Computed values

Formula & Symmetry & Functional & Elastic stiffness c44 [GPa] & Hill-averaged Poisson ratio & Longitudinal wave velocity of the polycrystalline aggregate [km/s] & Speed of sound (shear waves, polycrystal) [km/s] & Elastic-constant Debye temperature T$_{D}$ [K] \\
\hline
Nb$_{4}$SiC$_{2}$P & P$\bar{6}$m2, no. 187 & PET-OMat-S (machine-learned potential) & 162.7 & 0.259 & 7.185 & 4.100 & 562.9 \\
Ba$_{2}$Cu$_{2}$CoO$_{2}$Se$_{2}$ & I4/mmm, no. 139 & SevenNet-l3i5 (machine-learned potential) & 24.54 & 0.327 & 3.853 & 1.954 & 245.4 \\